Computed values

Formula, Space group, Case, Method, Remark, Result
2H-WSe2, "P63/mmc, no. 194", "P substitutional on Se next to a vacancy on the Se sublattice (P(Se)–V(Se)), 2H polytype, at the measured lattice, charge -1, atom: Se with 3 W at 2.49 to 2.51 Å, 3.5 Å from the defect", r2SCAN ΔSCF, "such values missed their lab check, which had only other elements", core-level Se 3d binding-energy shift (relative to the perfect crystal) -0.49 eV; initial-state part of the Se 3d shift (relative to the perfect crystal) -0.50 eV; final-state (screening) part of the Se 3d shift (relative to the perfect crystal) 0.01 eV
diamond cubic Si, Fd-3m, "Ge on Si's site next to Se on Si's site, charge +2, atom: Se with 3 Si at 2.49 Å and 1 Ge at 2.62 Å, part of the defect", PBEsol ΔSCF on r2SCAN geometries, "such values missed their lab check, which had only other elements; one k-point can split like atoms by about 0.3 eV; less sure, as charge may have moved towards the hole", core-level Se 3d binding-energy shift (relative to Se on Si's site at charge 0) 1.11 eV
amorphous Al2O3 on single-layer WSe2, -, Se atom (bonded to 3 W at 2.52 Å; 1.6 Å into the monolayer WSe2 from the interface) in a stack, r2SCAN ΔSCF on HSE06+D3(BJ) geometries, atoms' shifts narrowly missed their lab check; one small model of the interface, core-level Se 3d binding-energy shift (relative to the mean line inside the monolayer WSe2) 0.01 eV